Calculated properties

InAlPSb (space group P3m1) by DFT-PBEsol → enthalpy of formation -0.13 eV atom⁻¹